DFT results

formula & symmetry & functional & result & expt. \\
\hline
TaW4Si10 & I4/mmm & the RPA on formation and cohesion (on r2SCAN's orbitals) & cohesive energy in the random-phase approximation 6.06 eV/atom; RPA formation energy -0.297 eV/atom & - \\
Zr3TiCu2 & P4mm & the RPA on formation and cohesion (on r2SCAN's orbitals) & cohesive energy in the random-phase approximation 4.94 eV/atom & - \\
NiMnSi2 & P2_1, monoclinic & the RPA on formation and cohesion (on r2SCAN's orbitals) & cohesive energy in the random-phase approximation 4.24 eV/atom & - \\
AlZnY & P6_3/mmc, hexagonal & the RPA on formation and cohesion (on r2SCAN's orbitals) & cohesive energy in the random-phase approximation 3.39 eV/atom; RPA formation energy -0.526 eV/atom & - \\
Ta3Ge & I-4, tetragonal & the RPA on formation and cohesion (on r2SCAN's orbitals) & cohesive energy in the random-phase approximation 7.33 eV/atom; RPA formation energy -0.31 eV/atom & - \\
Sr3B2S6 & C2/c & the RPA on formation and cohesion (on r2SCAN's orbitals) & cohesive energy in the random-phase approximation 4.56 eV/atom; RPA formation energy -1.64 eV/atom & - \\
MgCN2 & R-3m, rhombohedral & the RPA on formation and cohesion (on r2SCAN's orbitals) & cohesive energy in the random-phase approximation 5.17 eV/atom; RPA formation energy -0.67 eV/atom & formation enthalpy -60.3 kcal/mol, or -0.654 eV/atom (298 K) \\
Sr4BaO5 & C2/m, monoclinic & the RPA on formation and cohesion (on r2SCAN's orbitals) & cohesive energy in the random-phase approximation 4.99 eV/atom; RPA formation energy -2.97 eV/atom & - \\
IrNaF6 & R-3, rhombohedral & the RPA on formation and cohesion (on r2SCAN's orbitals) & cohesive energy in the random-phase approximation 3.42 eV/atom; RPA formation energy -1.85 eV/atom & - \\
CuNi4Sc & F-43m, cubic & the RPA on formation and cohesion (on r2SCAN's orbitals) & cohesive energy in the random-phase approximation 4.34 eV/atom; RPA formation energy -0.308 eV/atom & - \\
Li4CaB2O6 & Pnnm, orthorhombic & the RPA on formation and cohesion (on r2SCAN's orbitals) & cohesive energy in the random-phase approximation 5.23 eV/atom; RPA formation energy -2.678 eV/atom & - \\
Sb4SiSe8 & F-43m & the RPA on formation and cohesion (on r2SCAN's orbitals) & cohesive energy in the random-phase approximation 2.91 eV/atom; RPA formation energy -0.27 eV/atom & - \\
rhombohedral SnCdO3 & - & the RPA on formation and cohesion (on r2SCAN's orbitals) & cohesive energy in the random-phase approximation 4.03 eV/atom & - \\
Zr3S4 & Cmmm & the RPA on formation and cohesion (on r2SCAN's orbitals) & cohesive energy in the random-phase approximation 5.87 eV/atom & - \\
Ti3PtN & Pm-3m & the RPA on formation and cohesion (on r2SCAN's orbitals) & cohesive energy in the random-phase approximation 6.05 eV/atom & - \\
Al8Pd4Y & I4/mmm, tetragonal & the RPA on formation and cohesion (on r2SCAN's orbitals) & cohesive energy in the random-phase approximation 4.17 eV/atom; RPA formation energy -0.757 eV/atom & - \\